Relaxed structures from a DFT study of O2 adsorbed on Ge(111), with one H on each top Ge atom

They can include metastable forms and reference structures, such as a clean host or a free molecule. Learned potentials proposed many of the starting structures, and made any amorphous part.

A slab (Ge54H18O2), relaxed in r2SCAN+rVV10 with the first 27 atoms held:
74
Lattice="11.9997 0 0 -5.9999 10.3921 0 0 0 27" pbc="T T F"
H 0 0 5
H 4 0 5
H 8 0 5
H -2 3.464 5
H 2 3.464 5
H 6 3.464 5
H -4 6.928 5
H 0 6.928 5
H 4 6.928 5
Ge 0 0 6.541
Ge 4 0 6.541
Ge 8 0 6.541
Ge -2 3.464 6.541
Ge 2 3.464 6.541
Ge 6 3.464 6.541
Ge -4 6.928 6.541
Ge 0 6.928 6.541
Ge 4 6.928 6.541
Ge 0 2.309 7.358
Ge 4 2.309 7.358
Ge 8 2.309 7.358
Ge -2 5.773 7.358
Ge 2 5.773 7.358
Ge 6 5.773 7.358
Ge -4 9.237 7.358
Ge 0 9.237 7.358
Ge 4 9.237 7.358
Ge 0.002 2.307 9.795
Ge 4.002 2.305 9.792
Ge 8.004 2.307 9.795
Ge -1.998 5.771 9.795
Ge 2.001 5.772 9.795
Ge 6.004 5.774 9.796
Ge -3.995 9.238 9.792
Ge -0.003 9.238 9.792
Ge 4.004 9.237 9.795
Ge 2.004 1.153 10.612
Ge 6.004 1.153 10.611
Ge 10.004 1.151 10.618
Ge 0.003 4.615 10.613
Ge 4.005 4.613 10.606
Ge 8.004 4.615 10.613
Ge -1.997 8.079 10.614
Ge 2 8.084 10.603
Ge 6.008 8.084 10.612
Ge 6.005 1.149 13.049
Ge 4.006 4.575 13.049
Ge 1.988 8.088 13.043
Ge 1.999 1.146 13.05
Ge 10.01 1.148 13.06
Ge 0.006 4.613 13.053
Ge 8.006 4.615 13.053
Ge -1.998 8.079 13.054
Ge 6.023 8.089 13.055
Ge 4.006 6.906 13.745
Ge 1.999 3.449 13.841
Ge -1.994 3.459 13.837
Ge 6.016 3.451 13.841
Ge -3.99 6.919 13.844
Ge 0.002 6.922 13.834
Ge -1.995 10.389 13.832
Ge 2.005 10.39 13.834
Ge -5.992 10.388 13.852
H 0.031 0.004 15.389
H 2.007 3.447 15.381
H 6.013 3.446 15.381
H -1.991 3.461 15.379
H -3.984 6.92 15.384
H 0.009 6.926 15.377
H -1.991 10.389 15.374
H 1.986 10.388 15.377
O 4.007 6.783 15.574
O 4.092 8.174 16.038
H 3.236 8.257 16.48

A slab (Ge54H18O2, net moment 2 μB), relaxed in r2SCAN+rVV10 with the first 27 atoms held:
74
Lattice="11.9997 0 0 -5.9999 10.3921 0 0 0 27" pbc="T T F"
H 0 0 5
H 4 0 5
H 8 0 5
H -2 3.464 5
H 2 3.464 5
H 6 3.464 5
H -4 6.928 5
H 0 6.928 5
H 4 6.928 5
Ge 0 0 6.541
Ge 4 0 6.541
Ge 8 0 6.541
Ge -2 3.464 6.541
Ge 2 3.464 6.541
Ge 6 3.464 6.541
Ge -4 6.928 6.541
Ge 0 6.928 6.541
Ge 4 6.928 6.541
Ge 0 2.309 7.358
Ge 4 2.309 7.358
Ge 8 2.309 7.358
Ge -2 5.773 7.358
Ge 2 5.773 7.358
Ge 6 5.773 7.358
Ge -4 9.237 7.358
Ge 0 9.237 7.358
Ge 4 9.237 7.358
Ge 0.003 2.308 9.794
Ge 4.001 2.307 9.793
Ge 8.002 2.308 9.794
Ge -1.998 5.772 9.794
Ge 2.002 5.774 9.795
Ge 6.003 5.771 9.794
Ge -3.997 9.236 9.794
Ge 0.004 9.235 9.795
Ge 4.001 9.235 9.795
Ge 2.003 1.152 10.612
Ge 6.003 1.152 10.608
Ge 10.004 1.152 10.609
Ge 0.004 4.616 10.61
Ge 4.003 4.615 10.608
Ge 8.004 4.616 10.611
Ge -1.996 8.08 10.61
Ge 2.004 8.08 10.622
Ge 6.004 8.081 10.609
Ge 6.003 1.152 13.046
Ge 10.006 1.152 13.047
Ge 0.006 4.615 13.049
Ge 4.005 4.613 13.046
Ge -1.994 8.079 13.049
Ge 6.007 8.079 13.048
Ge 2.005 1.151 13.053
Ge 8.005 4.615 13.051
Ge 2.006 8.079 13.069
Ge 8.005 0.004 13.832
Ge -1.993 3.46 13.832
Ge 2.007 3.46 13.832
Ge 6.006 3.459 13.831
Ge -3.993 6.924 13.832
Ge 0.002 6.921 13.837
Ge 4.013 6.919 13.833
Ge -5.995 10.387 13.833
Ge -1.993 10.387 13.832
H 8.004 0.033 15.373
H -1.99 3.457 15.374
H 2.01 3.462 15.374
H 6.006 3.457 15.373
H -3.991 6.924 15.374
H -0.014 6.909 15.378
H 4.04 6.899 15.373
H -1.987 10.386 15.374
H 6.003 10.383 15.375
O 2.009 8.08 17.175
O 3.007 8.654 17.533

A slab (Ge54H18O2, net moment 2 μB), relaxed in r2SCAN+rVV10 with the first 27 atoms held:
74
Lattice="11.9997 0 0 -5.9999 10.3921 0 0 0 27" pbc="T T F"
H 0 0 5
H 4 0 5
H 8 0 5
H -2 3.464 5
H 2 3.464 5
H 6 3.464 5
H -4 6.928 5
H 0 6.928 5
H 4 6.928 5
Ge 0 0 6.541
Ge 4 0 6.541
Ge 8 0 6.541
Ge -2 3.464 6.541
Ge 2 3.464 6.541
Ge 6 3.464 6.541
Ge -4 6.928 6.541
Ge 0 6.928 6.541
Ge 4 6.928 6.541
Ge 0 2.309 7.358
Ge 4 2.309 7.358
Ge 8 2.309 7.358
Ge -2 5.773 7.358
Ge 2 5.773 7.358
Ge 6 5.773 7.358
Ge -4 9.237 7.358
Ge 0 9.237 7.358
Ge 4 9.237 7.358
Ge 0.002 2.309 9.794
Ge 4.003 2.308 9.795
Ge 8.002 2.308 9.794
Ge -1.997 5.771 9.794
Ge 2.002 5.772 9.796
Ge 6.002 5.771 9.795
Ge -3.998 9.236 9.792
Ge 0.003 9.236 9.794
Ge 4.001 9.236 9.795
Ge 2.004 1.151 10.607
Ge 6.004 1.152 10.612
Ge 10.004 1.152 10.612
Ge 0.005 4.617 10.615
Ge 4.003 4.616 10.615
Ge 8.004 4.616 10.612
Ge -1.997 8.081 10.607
Ge 2.004 8.08 10.615
Ge 6.004 8.081 10.607
Ge 2.006 1.15 13.045
Ge -1.996 8.08 13.044
Ge 6.007 8.08 13.045
Ge 6.005 1.151 13.051
Ge 10.005 1.151 13.051
Ge 0.006 4.616 13.056
Ge 4.005 4.615 13.057
Ge 8.005 4.615 13.051
Ge 2.005 8.079 13.057
Ge -1.994 3.46 13.835
Ge 2.007 3.454 13.834
Ge 6.007 3.459 13.835
Ge -3.993 6.925 13.83
Ge 0.002 6.927 13.833
Ge 4.012 6.926 13.834
Ge -5.992 10.387 13.83
Ge -1.994 10.387 13.83
Ge 2.007 10.388 13.835
H 2.009 3.431 15.374
H -1.993 3.457 15.377
H 6.011 3.457 15.377
H -3.991 6.927 15.372
H -0.016 6.937 15.374
H 4.033 6.936 15.374
H -5.987 10.384 15.373
H -1.995 10.384 15.372
H 2.009 10.389 15.377
O 2.005 5.77 17.012
O 1.922 5.782 18.215

A slab (Ge54H18O2, net moment 2 μB), relaxed in r2SCAN+rVV10 with the first 27 atoms held:
74
Lattice="11.9997 0 0 -5.9999 10.3921 0 0 0 27" pbc="T T F"
H 0 0 5
H 4 0 5
H 8 0 5
H -2 3.464 5
H 2 3.464 5
H 6 3.464 5
H -4 6.928 5
H 0 6.928 5
H 4 6.928 5
Ge 0 0 6.541
Ge 4 0 6.541
Ge 8 0 6.541
Ge -2 3.464 6.541
Ge 2 3.464 6.541
Ge 6 3.464 6.541
Ge -4 6.928 6.541
Ge 0 6.928 6.541
Ge 4 6.928 6.541
Ge 0 2.309 7.358
Ge 4 2.309 7.358
Ge 8 2.309 7.358
Ge -2 5.773 7.358
Ge 2 5.773 7.358
Ge 6 5.773 7.358
Ge -4 9.237 7.358
Ge 0 9.237 7.358
Ge 4 9.237 7.358
Ge 0.002 2.307 9.794
Ge 4.002 2.308 9.794
Ge 8.002 2.307 9.794
Ge -1.998 5.773 9.795
Ge 2.003 5.772 9.794
Ge 6.002 5.772 9.794
Ge -3.996 9.235 9.795
Ge 0 9.235 9.795
Ge 4.002 9.237 9.793
Ge 2.004 1.152 10.61
Ge 6.004 1.152 10.61
Ge 10.004 1.153 10.612
Ge 0.004 4.616 10.609
Ge 4.004 4.616 10.611
Ge 8.004 4.616 10.609
Ge -1.996 8.079 10.622
Ge 2.004 8.081 10.607
Ge 6.003 8.081 10.607
Ge 2.005 1.151 13.049
Ge 6.005 1.151 13.049
Ge 0.006 4.614 13.048
Ge 8.005 4.614 13.048
Ge 2.007 8.08 13.045
Ge 6.004 8.08 13.045
Ge 10.005 1.152 13.052
Ge 4.005 4.615 13.05
Ge -1.994 8.079 13.068
Ge 4.007 0.001 13.837
Ge -1.993 3.462 13.833
Ge 2.007 3.459 13.832
Ge 6.007 3.459 13.832
Ge 0.014 6.921 13.832
Ge 4.007 6.925 13.83
Ge 7.999 6.921 13.832
Ge -5.993 10.387 13.832
Ge 2.006 10.387 13.832
H 4.009 0.02 15.378
H -1.991 3.464 15.375
H 2.008 3.458 15.374
H 6.011 3.458 15.374
H 0.045 6.909 15.372
H 4.009 6.926 15.372
H 7.973 6.909 15.372
H -5.989 10.383 15.374
H 2.007 10.383 15.374
O -1.992 8.053 17.183
O -1.992 6.894 17.515
